Simulation summary

Compound & Symmetry & Method & Remark & Magnetic moment [μB/atom] \\
\hline
orthorhombic Sr$_{2}$BiO$_{4}$ & Pbam & r2SCAN+rVV10 & - & 0.0 \\
Mn3Fe3As2P & P-62m & r²SCAN & - & 1.6 \\
tetragonal V$_{2}$MnB$_{2}$ & P4/mbm & r²SCAN & - & 0.0 \\
orthorhombic Na$_{2}$FeAlO$_{4}$ & C222$_{1}$ & r2SCAN+U & - & 0.0 \\
monoclinic NaAgMgZnGa$_{2}$S$_{6}$ & C2 & HSE & - & 0.0 \\
tetragonal BiNiO$_{4}$ & I4$_{1}$md & r²SCAN & - & 0.2 \\
tetragonal Ba$_{2}$LaFe$_{2}$O$_{6}$F & P4/nmm & r2SCAN+U & - & 0.0 \\
triclinic Mg$_{23}$ON$_{15}$H & P1 & r2SCANh & - & 0.0 \\
NaLiSc2Te4 & P-3m1 & r2SCAN+rVV10 & - & 0.0 \\
chalcopyrite ZnSiAs$_{2}$ & I$\bar{4}$2d & HSEsol & - & 0.0 \\
tetragonal Cs$_{2}$CaGeO$_{4}$ & I$\bar{4}$ & r²SCAN & - & 0.0 \\
rhombohedral U$_{4}$CN$_{3}$ & R$\bar{3}$m & r²SCAN & the magnetic order is undecided & 0.0 \\
orthorhombic ordered Mg$_{0.5}$Zn$_{0.5}$Se & Pmn2$_{1}$ & r2SCAN+rVV10 & - & 0.0 \\
SrGeN2 & I-42d & r²SCAN & - & 0.0 \\
orthorhombic Co$_{8}$PoO$_{4}$(SO$_{4}$)$_{7}$ & Cmm2 & r2SCAN+U & - & 0.0 \\
orthorhombic Ag$_{2}$MgSeI$_{2}$ & Cmc2$_{1}$ & r²SCAN & - & 0.0 \\
trigonal Ni$_{9}$AlSi$_{2}$ & P$\bar{3}$m1 & r²SCAN & - & 0.1 \\
orthorhombic Ti$_{4}$C$_{2}$Bi$_{3}$ & Immm & r2SCAN+rVV10 & - & 0.0 \\
monoclinic Se$_{8}$S & C2 & r2SCAN+rVV10 & - & 0.0 \\
RbK2Ta(O2)4 & I-42m & r2SCAN+rVV10 & - & 0.0 \\
orthorhombic Pb$_{2}$ZnSeF$_{4}$ & Imm2 & r²SCAN & - & 0.0 \\
Ba2GaTaO6 & P63mc & r²SCAN & - & 0.0 \\
GaAl(BO3)2 & R-3 & r2SCAN+rVV10 & - & 0.0 \\
CuAl3O6 & C2 & r2SCAN+U & - & 0.0 \\